DFT results

With TASK, we obtain for MgZn4O5 (P3m1) a theoretical band-gap energy of 2.30 eV. Experiment gives Zn0.8Mg0.2O (alloy, wurtzite, P63mc) an optical gap of 3.75 eV (film, 300 K, nominal composition, Mg fraction 0.1725 by EDX, Tauc plot of absorption). With DD-RSH-CAM with spin-orbit coupling, we obtain for BaCa2MgSi2O8 (P-3) a theoretical band-gap energy of 8.80 eV. With DD-RSH-CAM, we obtain for Ca4Al2Si2O11 (Cc) a theoretical band-gap energy of 8.37 eV. Calculations on Sc8RuAg2 (C2/m) with r²SCAN yield a theoretical band-gap energy of 0.00 eV.